DFT results

DD-RSH-CAM predicts that Ga2Al2P3Sb in C2 has a calculated lowest direct bandgap of 1.762 eV.